Formula & Space group & Case & Method & Remark & Result \\
\hline
polar orthorhombic (Pca21) Hf0.75Zr0.25O2 with Si on 3.12% of the cation sites & - & fully relaxed Hf23Zr8SiO64 supercell, one special quasi-random structure & DFT-LDA & - & one third of the trace of the static dielectric tensor at fixed strain 22.7; κ along the long axis a (static, fixed strain) 19.7; constant-strain static dielectric constant, b-axis component 25.2; εcc(0) at fixed strain, c being the polar axis 23.3 \\
rutile (titania) & - & Pt on the Ti site (Pt(Ti)), charge -1, spin 1/2, about D2h symmetry, nucleus: O with 2 Ti at 1.91 to 1.95 Å and 1 Pt at 2.02 Å, 2.02 Å from the atom with the most spin, mean of 4 alike & HSE06 hybrid DFT & - & ¹⁷O isotropic hyperfine coupling constant -13.7 MHz; ¹⁷O dipolar hyperfine coupling T (A∥ = a_iso + 2T) -1.00 MHz; e²qQ/h for ¹⁷O -5.95 MHz; electric field gradient asymmetry parameter 0.51; Voronoi atomic spin population ρ 0.005 electrons; site-projected net spin of s character (PAW sphere) 0.001 electrons \\
Re & P63/mmc & Bi on Re's site & PBEsol on r2SCAN geometries & not checked against measurements & Bi defect formation energy (reference: elemental bulk Bi) 3.03 eV \\
hydroxylated β-Ga2O3(010) (5.8 terminal OH/nm², 5.8 bridging OH/nm²) & - & surface Ga atom (bonded to 5 O, and to O of the adsorbate; 1.7 Å below the adsorbate-free surface's top heavy atom) beside the adsorbed product of the step O-Sn(NMe2)3* + H2O → O-Sn(NMe2)2(OH)* + HNMe2 (earlier: Sn(NMe2)4 binds at O-H and loses NMe2 as HNMe2), at a coverage of 0.73/nm² & HSE06 ΔSCF on r2SCAN+rVV10 geometries & its lab check passed, but had no case like this; its calibration, in a metal, may not carry over; the product may have lower forms & Ga 2p3/2 binding energy (referenced to the vacuum level of the adsorbate-free surface, calibrated to one measured line) 1122.56 eV \\
amorphous HfO2 on amorphous InGa3Zn2O8 & - & O atom (bonded to 1 H at 0.98 Å and 2 Hf at 2.22 to 2.40 Å; bonded to the added H; 0.7 Å into the amorphous InGa3Zn2O8 from the interface) at interstitial H (charge +1; 0.9 Å into the amorphous InGa3Zn2O8 from the interface) in a stack & HSE06 ΔSCF & atoms' shifts narrowly missed their lab check; one small model of the interface & ΔBE(O 1s) vs. the interior mean of defect-free amorphous InGa3Zn2O8 0.71 eV \\
amorphous In-Ga oxide (In:Ga = 2:1) & - & H atom (neighbours Ga at 1.73 Å (which has 4 O), In at 1.82 Å (4 O); nearest O at 2.34 and 2.49 Å) at an O vacancy with one H 4.3 Å away (charge -1; as H on metal; the missing O was bonded to 2 In and 1 Ga; the metals nearest to the vacant site are In at 1.8 Å, In at 2.0 Å, In at 2.2 Å, In at 2.3 Å and In at 3.8 Å) & LAK on r2SCAN geometries & such values missed their lab check, which had only other elements; a learned potential made the glass; it may ionize in a larger cell; metals trap two of the electrons, and in HSE06 such forms are almost never as stable as charge +1 & nuclear quadrupole coupling constant C_Q of ²H 0.098 MHz; quadrupolar asymmetry parameter ηQ 0.08 \\
ZnTe & F-43m & Sn on Zn's site, neutral, Sn relaxed off the site, like an interstitial beside a vacancy, 1e20 defects/cm³ & r2SCAN + T-matrix and Boltzmann transport & this method missed its lab check & κ_lat at 300 K with boundary scattering (L = 20 nm) 2.16 W/m·K; κ_lat at 300 K with boundary scattering (L = 100 nm) 3.73 W/m·K; κ_lat at 300 K with boundary scattering (L = 1000 nm) 6.15 W/m·K \\
a free-standing (010) film of 2 cation layers cut from polar orthorhombic (Pca21) HfO2 & - & polar axis c, in-plane lattice relaxed, with areas as cut, bare & HSE06 on r2SCAN+rVV10 geometries & not checked against measurements; the film left that phase as it relaxed, and what it became depends on the search; the k-mesh can miss a band edge & mean IE of the two faces 9.54 eV; mean of the top- and bottom-surface EAs 2.75 eV; calculated bandgap (counting any surface states) 6.8 eV \\
gas-phase formation of GeCl2(OH)2 and HCl from GeCl3OH and H2O by protonolysis & - & - & transition-state theory with Eckart tunneling on ωB97M-V//ωB97X-D3(BJ) & this method missed its lab check on rates & log10 k at 100 °C (high-pressure limit, k in cm³ molecule⁻¹ s⁻¹) -24.2; log10 k at 200 °C (high-pressure limit, k in cm³ molecule⁻¹ s⁻¹) -22.1; log10 k at 300 °C (high-pressure limit, k in cm³ molecule⁻¹ s⁻¹) -20.7; log10 k at 400 °C (high-pressure limit, k in cm³ molecule⁻¹ s⁻¹) -19.7 \\
amorphous SiBCN with 8% H (modelled as Si28B24N54C8H10) & - & reaction Si-N + HBr → Si-Br + H-N of one molecule with one Si-N bond, at one 1.78 Å bond picked for a low transition state, with the attacked Si bonded to 3 N and 1 C, and the leaving N to 3 Si at angles of 107° and 119° to the bond, in the product & r2SCAN+rVV10 & the glass is a bond-switching model; other bonds change too; the molecule splits at another bond first; the attacked bond doesn't fully break & distance between the attacked Si and the leaving N 2.01 Å; d(Si–Br) between the attacked atom and the Br from the molecule 2.39 Å; distance of the transferred hydrogen atom from the molecule's bromine atom 2.42 Å; leaving N–transferred H separation 1.04 Å \\
the reaction O2* → 2 O* on Ir(211) precovered with 1.6 (MeCp) per nm² & - & 1.82 nm² cell & rev-vdW-DF2 & not checked against measurements; an adsorbed state may be short-lived & reaction energy with each species adsorbed separately -2.63 eV \\
periodically repeated stack of (100)-oriented TiO2 and SnO2 layers on a common anatase lattice & - & 2 and 2 cation planes in turn, stress-free, space group Pmna, the ideal anatase cell's axes, single domain at 0 K and fixed strain & GGA-PBEsol & the same calculation in r2SCAN+rVV10 missed its lab check & εr (E ⊥ layers, between ±1 MV/cm) 18.9; change in cross-plane polarization from 0 to 1 MV/cm 1.59 μC/cm2; volumetric energy density on charging to 1 MV cm⁻¹ perpendicular to the layer planes 0.79 J/cm³ \\
H3O⁺-assisted hydrolysis of the Mo–N bond of MoO2(OH)-NHMoO2OH (a model cluster for the oxidized molybdenum nitride surface) in water & - & hydrolysis in 1 M etchant with 3 extra explicit solvent waters & LC-ωPBE-D3(BJ)/SMD//B3LYP-D4 & this method missed its lab check; the metal has fewer neighbors than in many solids, so may react far more easily than its film; the metal may hold too few waters; ωB97M-V's barriers on metals are below measured ones; forms with a further bridge, which can be much lower, were left out & Gibbs free energy barrier at 25 °C (largest rise from the reactants or any preceding minimum) 36.1 kJ mol⁻¹; log10(k_Eyring/s⁻¹) per bond at 25 °C with 1 mol/L etchant 6.5 \\
amorphous oxide with a metal composition of In:Ga:Zn = 1:2:1 & - & Zn atom (bonded to 4 O; 3.45 Å from the defect) at an O vacancy holding one H (charge +1; as H on metal; the missing O was bonded to 1 In and 2 Ga; nearest metals Ga at 1.6 Å, Ga at 2.8 Å, In at 2.8 Å, In at 2.9 Å and Zn at 3.2 Å) & r2SCAN meta-GGA & such values missed their lab check; a learned potential made the glass & ⁶⁷Zn C_Q 25.0 MHz; quadrupolar asymmetry parameter ηQ 0.20 \\
non-crystalline HfO2 layer over a non-crystalline SiO2 underlayer & - & Hf atom (bonded to 4 O at 1.95 to 2.09 Å and 2 F at 2.11 to 2.24 Å; bonded to the added F; 0.6 Å into the amorphous HfO2 from the interface) at an O vacancy with added 2 F (charge 0; 0.8 Å into the amorphous HfO2 from the interface) in a stack & r2SCAN ΔSCF on HSE06 geometries & atoms' shifts narrowly missed their lab check; one small model of the interface; includes a wider rearrangement of the stack; the frozen core made Hf's shifts 21% too large in test molecules & defect-induced shift in the Hf 4f binding energy of the same atom 0.62 eV \\
aluminum nitride & - & O–B complex (O(N)–B(Al)), charge -1, C1 but nearly Cs symmetry, local vibrational mode: the only one, in a phonon gap & r2SCAN meta-GGA & - & proportion of the vibrational mode's kinetic energy localised on the boron of the defect 0.12; fraction of the mode's kinetic energy on one N atom 1.69 Å from the defect B atom 0.09; fraction of the mode's kinetic energy on an N atom 1.67 Å from the defect's B (larger fraction of 2 such atoms) 0.07; fraction of the mode's kinetic energy on an Al atom 2.20 Å from the defect's B (larger fraction of 2 such atoms) 0.06; kinetic energy distribution (KED) fraction for the more weakly contributing of 2 N atoms located 1.67 Å from the defect B 0.05; kinetic energy distribution (KED) fraction for the more weakly contributing of 2 Al atoms located 2.20 Å from the defect B 0.05 \\
Si4O5N2 on Si(001) & - & Si dangling bond (backed by three Si, a model of the Pb1 centre) with added Br near the interface, 1.1 Å into the Si from interface 2 & r2SCAN meta-GGA & one site in one model; the site was built around H, so may be tight; a lower structure may be missing; not checked against measurements & energy of passivation with Br2 molecules as the source or sink of atoms (EF midway between the Si VBM and CBM, negative if exothermic) -0.45 eV; passivation energy with HBr, releasing 1/2 H2 (negative if exothermic, Fermi level at Si midgap) 0.08 eV \\
bare (0001)-oriented β-Si3N4 surface & - & O atom (bonded to C and Ti, and to Si of the surface; one of 2 alike) of intact adsorbed Ti(OiPr)4, at a coverage of 0.67/nm² & r2SCAN+rVV10 & the surface is metastable, as it has a lower form & oxygen–carbon bond length 1.50 Å; oxygen–titanium bond length 2.06 Å; adsorbate–surface O–Si bond length 1.73 Å; Δz above the uppermost heavy atom of the adsorbate-free surface 1.2 Å \\
non-crystalline Al2O3 layer over a non-crystalline InGaZn4O7 underlayer & - & O atom (bonded to 3 Zn at 1.84 to 2.28 Å and 1 In at 2.20 Å; 2.6 Å from the defect's centre; 2.8 Å into the amorphous InGaZn4O7 from the interface) at an O vacancy (charge +2; 2.2 Å into the amorphous InGaZn4O7 from the interface) in a stack & PBEsol ΔSCF on HSE06 geometries & atoms' shifts narrowly missed their lab check; one small model of the interface & defect-induced shift in the O 1s binding energy of the same atom 1.00 eV; initial-state part of the defect-induced O 1s BE shift (same atom, with vs. without the defect) 1.04 eV; ΔEB^final(O 1s), screening term only, vs. the same atom without the defect -0.04 eV \\
dissociation of adsorbed SiH4 into adsorbed SiH3 and adsorbed H on the Si-terminated (011) surface of MnP-type RhSi (b < a < c setting) precovered with 8.8 Cl per nm² & - & supercell area of 1.58 nm² & rev-vdW-DF2 & not checked against measurements & reaction energy with each species adsorbed separately -1.06 eV \\
single F atom inserted into amorphous Ti42C17N41 & - & averaged over supercells, most stable site in each & r2SCAN meta-GGA & a most stable site has a host atom moved to another place, and a lower one may have been missed; a learned potential made the glass & nearest-neighbour distance of F 2.01 Å; CN(F) 2.7 \\
rutile stannic oxide & P4_2/mnm & Mg interstitial (Mg(i)), charge state +2, free-carrier scattering neglected, defect concentration 1 × 10²⁰ cm⁻³, T = 300 K, RTA & r2SCAN + T-matrix and Boltzmann transport & this method missed its lab check on dopants that give free carriers; the defect's scattering is probably a little low & vibrational frequency below which modes carry 50% of the phonon heat flux 2.4 THz; MFP at the 50% point of the phonon thermal conductivity accumulation function 95 nm \\
homogeneous gas-phase silylation step Al(CH3)2Cl + Si2Cl6 → Al(SiCl3)(CH3)2 + SiCl4 & - & - & ωB97X-D3(BJ) & - & bond length r(Al–Cl) (reactant 1, reacting bond) 2.11 Å; Mayer bond order (MBO) of the reactive Al–Cl bond in the first reactant 1.14; first reactant's Hirshfeld charge on aluminum 0.58 e; second-reactant Si-Si bond length for the bond that reacts 2.31 Å; Si-Si Mayer bond order (reacting bond, second reactant) 0.90; partial atomic charge (Hirshfeld) on the reacting silicon of the second reactant 0.24 e \\
reaction Rh(MeCp)(chd)* → Rh(cyclo[CH2CHCHCHCHCH])(MeCp)* + H* on Rh(111) precovered with 7.6 O per nm² & - & 1.57 nm² cell, chd: 1,3-cyclohexadiene & optB88-vdW//rev-vdW-DF2 & the same calculation in rev-vdW-DF2 missed its lab check on clean surfaces' barriers; the layer has a lower arrangement that the search missed; the layer rearranges into a higher form than its reference, and a lower one may exist; the search may have missed a lower arrangement of the layer; it binds differently on the clean surface & transition-state destabilisation relative to the clean surface, both energies referenced to the gas (positive = less stable) -0.08 eV \\
hafnium monocarbide & Fm-3m & Zn on the Hf site (Zn(Hf)) & PBEsol on r2SCAN geometries & not checked against measurements & solution energy of Zn relative to bulk Zn and bulk Hf 6.67 eV \\
reaction Ni(dmap)2* + H* → Ni(dmap)* + Hdmap* on Ni/Si-terminated NiSi(010) (axes b < a < c) & - & Hdmap: 1-dimethylamino-2-propanol, dmap: 1-dimethylamino-2-propoxide & r2SCAN+rVV10//rev-vdW-DF2 & the same calculation in rev-vdW-DF2 missed its lab check; the surface itself rearranges; the path's real top is probably higher; only an estimate, as no saddle converged & activation barrier from reactants adsorbed at infinite separation 0.81 eV \\
nickel monoaluminide & Pm-3m & stretched along [100] with all other stress components relaxed to a constant 2 GPa hydrostatic tension, stress and strain in excess of their hydrostatic values & r2SCAN meta-GGA & - & length of the most stretched Ni–Ni bond at 12.5% tensile strain 3.230 Å; length of the most stretched Ni–Ni bond at 15% tensile strain 3.302 Å; length of the most stretched Ni–Ni bond at 17.5% tensile strain 3.374 Å; length of the most stretched Ni–Ni bond at 20% tensile strain 3.446 Å; length of the most stretched Ni–Ni bond at 22.5% tensile strain 3.517 Å; length of the most stretched Ni–Ni bond at 25% tensile strain 3.589 Å \\
monoclinic zirconium oxide & - & Hf–Cl complex (Hf(Zr)–Cl(O)), charge 0, spin 1/2, on the O site with 3 Zr at a mean 2.09 Å, about C1 symmetry, nucleus: Zr with 7 O at 2.03 to 2.32 Å, 4.02 Å from the atom with the most spin & DD-PBE0 on HSE06 geometries & hardly checked against measurements for such a metal; the orbital term is left out, and may be large; the isotropic part lacks core polarization & anisotropic component (A∥ − A_iso)/2 of the ⁹¹Zr hyperfine tensor 0.85 MHz \\
N2H4* dissociation to 2 NH2* on Mo(321) pre-covered with 10.8 F atoms/nm² & - & supercell area of 1.11 nm² & harmonic transition-state theory on optB88-vdW//rev-vdW-DF2 & the same calculation in rev-vdW-DF2 missed its lab check on clean surfaces' barriers; the layer rearranges into a higher form than its reference, and a lower one may exist & log10 kf(200 °C) in s⁻¹ 6.4; log10 kf(300 °C) in s⁻¹ 7.6; log10 kf(400 °C) in s⁻¹ 8.5 \\
Hf-doped wurtzite Al0.75Sc0.25N with Hf on 6.25% of cation sites and charge-compensating vacancies on 2.08% of cation sites & - & (0001) layer under equibiaxial strain of 0%, one Al32Sc12Hf3N48 special quasi-random cell, domain-wall-free polarity inversion through the h-BN-like layered structure & GGA-PBEsol & not checked against measurements & polarisation switching barrier 157.3 meV per formula unit; total energy change on polarization reversal with the dopant configuration frozen 8.4 meV per formula unit; half the switched polarization along c 99.3 μC/cm2 \\
silicon & - & Sn–Al complex (Sn(Si)–Al(Si)), spin magnetic moments of 1 and 0 μB in charge states 0 and -1, respectively & HSE06 hybrid DFT & the pair isn't bound at some charges; such energies were too low in their lab check & Eem^vert (e⁻ capture, initial q = 0) 0.79 eV; Franck-Condon photoionization energy for hole release from charge 0 0.35 eV \\
Pd_5/TaC(100) (clean surface) & - & minimum-energy configuration found, non-reacted with the surface & RPBE & the same calculation in r2SCAN+rVV10 missed its lab check; this method wrongly makes the bulk metal magnetic & excess energy per atom relative to the bulk metal 0.07 eV \\